## Mg$_{2}$GeSiN$_{4}$ [P2$_{1}$], Bi-for-Mg substitution ($\mathrm{Bi_{Mg}}$) (site 1 of 2), 1 in every 8 substituted
r²SCAN+D3(BJ) results
net spin moment of the cell: 1 μB
largest spin moment on one atom: 0.116 μB

## CuScTe$_{2}$ [P3m1], (11-20) surface plane, 8.5 Å thick layer
RPBE results
remark: doubtful: it includes the strain energy of another functional's geometry
surface energy: 0.26 J/m2

## AgYO$_{2}$ [P6$_{3}$/mmc], Hg-for-Ag substitution ($\mathrm{Hg_{Ag}}$), biaxially strained by +1.2% in the ordered crystal's own (0001) plane, 1 out of 8
DFT (PBE) results
net spin moment of the cell: 1 μB
largest spin moment on one atom: 0.252 μB

## In$_{3}$Al$_{5}$N$_{4}$P$_{4}$ [Cm]
DFT (PBE) results
energy of formation: -0.43 eV/atom

## β-TeO2 [Pbca]
PBEsol+D3(BJ) results
mean electron mass: 0.47 m_e

## ordered ZnSe$_{0.5}$Te$_{0.5}$ [P3m1], (11-20) surface plane, 6.3 Å thick layer
PBEsol+D3(BJ) results
remark: doubtful: it includes the strain energy of another functional's geometry
surface energy: 0.55 J/m2

## Ni$_{2}$Co, (0001)-cut slab, ~12 Å thick ({111} of the parent cubic lattice)
r2SCAN meta-GGA results
net moment: 1.11 μB/atom

## Co3NiAg4Cu8 [P3m1]
PET-OMat-S (machine-learned potential) results
elastic Debye temperature: 316.0 K

## GeSiO4 [I41md], (110) surface, 8.7 Å film
optB88-vdW results
electron affinity: 5.94 eV

## Ni$_{2}$IrCoSi$_{4}$ [P2$_{1}$/m]
WC results
density of states within about 0.4 eV of the Fermi level: 0.346 states/eV per atom

## SnP (tin monophosphide) [I4mm]
PET-MAD-S 1.6 (machine-learned potential) results
volume: 22.4 Å³/atom

## MnNaP [P4/nmm]
DFT-LDA results
net moment: 0.51 μB/atom